First-principles data

chlorinated monoclinic HfO2(-111) with 2.3 terminal Cl per nm² and 6.9 bridging Cl per nm², recoil ejection of Cl from the surface, PKA: Cl with 3 Cl–Hf bonds to the surface, depth from topmost atom: 0.47 Å, E_PKA = 5.999 eV, direction: outward normal, cell: 1.31 nm², temperature: 0 K, one trajectory / r²SCAN molecular dynamics (remark: the fragment may still share charge with the slab where its flight was stopped) / potential energy change at 9.34 fs: 0.70 eV / potential energy change at 19.93 fs: 1.83 eV / potential energy change at 32.05 fs: 2.76 eV / potential energy change at 43.55 fs: 3.32 eV / potential energy change at 59.26 fs: 3.90 eV / potential energy change at 76.92 fs: 4.24 eV
initially clean Si(100)-p(2×2) (asymmetric dimers) with 8.5 Br/nm² added, recoil ejection of Br from the surface, PKA: outermost Br with 1 Br–Si bond to the surface, E_PKA = 3.668 eV, direction: outward normal, cell: 1.18 nm², temperature: 0 K, one trajectory / r²SCAN molecular dynamics / potential energy change at 17.47 fs: 0.48 eV / potential energy change at 38.66 fs: 1.18 eV / potential energy change at 66.48 fs: 1.97 eV / potential energy change at 126.1 fs: 2.42 eV / potential energy change at 233.42 fs: 2.51 eV / potential energy change at 281.12 fs: 2.40 eV